Task: estimate the SevenNet-0 (machine-learned potential) result for monoclinic Sc2FeSiGe [C2/m, monoclinic].
Answer: G_VRH 35.35 GPa, polycrystalline Young's modulus (Hill) 95.40 GPa, Poisson's ratio from the Hill-averaged bulk and shear moduli 0.349, v_L (polycrystal) 5.582 km s⁻¹, transverse sound velocity v_t of the polycrystalline aggregate 2.687 km s⁻¹ and elastic Debye temperature θ_D 351.7 K

Task: estimate the PET-OMAD-S (machine-learned potential) result for orthorhombic Ag2SnSe2Te [Cmc2_1, orthorhombic].
Answer: G_VRH 11.86 GPa, polycrystalline Young's modulus (Hill) 32.77 GPa, Poisson's ratio from the Hill-averaged bulk and shear moduli 0.382, v_L (polycrystal) 3.219 km s⁻¹, transverse sound velocity v_t of the polycrystalline aggregate 1.408 km s⁻¹ and elastic Debye temperature θ_D 154.6 K

Q: What does PBEsol give for nadorite (PbSbO2Cl)?
A: The G_VRH is 26.41 GPa, the polycrystalline Young's modulus (Hill) is 68.83 GPa, the Poisson's ratio from the Hill-averaged bulk and shear moduli is 0.303, the v_L (polycrystal) is 3.616 km s⁻¹, the transverse sound velocity v_t of the polycrystalline aggregate is 1.922 km s⁻¹ and the elastic Debye temperature θ_D is 242.1 K.

Task: estimate the PET-MAD-S 1.6 (machine-learned potential) result for rock salt SnSe.
Answer: G_VRH 25.99 GPa, polycrystalline Young's modulus (Hill) 66.53 GPa, elastic modulus C11 118.0 GPa, elastic modulus C12 16.65 GPa, elastic modulus C44 16.04 GPa and Poisson's ratio from the Hill-averaged bulk and shear moduli 0.280
Experiment gives SnSe (α, Pnma) a shear modulus of 16 GPa, a Young's modulus of 39 GPa and a Poisson's ratio of 0.22.

Task: estimate the PET-MAD-S 1.6 (machine-learned potential) result for orthorhombic BaAg2Ge2 [Fmmm, orthorhombic].
Answer: G_VRH 33.79 GPa, polycrystalline Young's modulus (Hill) 86.09 GPa, Poisson's ratio from the Hill-averaged bulk and shear moduli 0.274, v_L (polycrystal) 3.870 km s⁻¹, transverse sound velocity v_t of the polycrystalline aggregate 2.159 km s⁻¹ and elastic Debye temperature θ_D 252.3 K

Q: What does MACE-MPA-0 (machine-learned potential) give for monoclinic HfPdSi [P2_1/m, monoclinic]?
A: The G_VRH is 87.48 GPa, the polycrystalline Young's modulus (Hill) is 225.1 GPa, the Poisson's ratio from the Hill-averaged bulk and shear moduli is 0.287, the v_L (polycrystal) is 5.231 km s⁻¹, the transverse sound velocity v_t of the polycrystalline aggregate is 2.861 km s⁻¹ and the elastic Debye temperature θ_D is 375.3 K.

Task: estimate the PBEsol result for Cu2SiS3 [Imm2].
Answer: G_VRH 37.46 GPa, polycrystalline Young's modulus (Hill) 99.21 GPa, Poisson's ratio from the Hill-averaged bulk and shear moduli 0.324, v_L (polycrystal) 5.945 km s⁻¹, transverse sound velocity v_t of the polycrystalline aggregate 3.033 km s⁻¹ and elastic Debye temperature θ_D 392.8 K

Task: estimate the PET-OMat-S (machine-learned potential) result for rhombohedral TaNb5Co7 [R3m, rhombohedral].
Answer: G_VRH 89.59 GPa, polycrystalline Young's modulus (Hill) 233.1 GPa, elastic modulus C11 331.9 GPa, elastic modulus C12 132.4 GPa, elastic modulus C13 121.8 GPa and elastic modulus C33 338.5 GPa

Q: What does PET-MAD-S 1.6 (machine-learned potential) give for monoclinic Ge4SeTe2S [Cm, monoclinic]?
A: The G_VRH is 17.77 GPa, the polycrystalline Young's modulus (Hill) is 42.41 GPa, the highest phonon frequency at q = 0 for the cell used in the calculation is 244.2 cm^-1, the Poisson's ratio from the Hill-averaged bulk and shear moduli is 0.193, the v_L (polycrystal) is 2.979 km s⁻¹ and the transverse sound velocity v_t of the polycrystalline aggregate is 1.838 km s⁻¹.

Task: estimate the PET-OMat-S (machine-learned potential) result for cubic V2W [Fd-3m, cubic].
Answer: G_VRH 84.77 GPa, polycrystalline Young's modulus (Hill) 225.9 GPa, elastic modulus C11 338.1 GPa, elastic modulus C12 167.9 GPa, elastic modulus C44 84.54 GPa and Poisson's ratio from the Hill-averaged bulk and shear moduli 0.332

Q: What does MACE-MPA-0 (machine-learned potential) give for orthorhombic Y2ScN3 [Immm, orthorhombic]?
A: The G_VRH is 132.6 GPa, the polycrystalline Young's modulus (Hill) is 316.2 GPa, the Poisson's ratio from the Hill-averaged bulk and shear moduli is 0.192, the v_L (polycrystal) is 8.079 km s⁻¹, the transverse sound velocity v_t of the polycrystalline aggregate is 4.987 km s⁻¹ and the elastic Debye temperature θ_D is 683.8 K.

Task: estimate the MACE-MPA-0 (machine-learned potential) result for trigonal Ti6In2O [P-3m1, trigonal] (remark: doubtful: the cell is unstable against strain in DFT).
Answer: G_VRH 57.44 GPa, polycrystalline Young's modulus (Hill) 149.3 GPa, elastic modulus C11 191.6 GPa, elastic modulus C12 91.87 GPa, elastic modulus C13 78.82 GPa and elastic modulus C33 237.4 GPa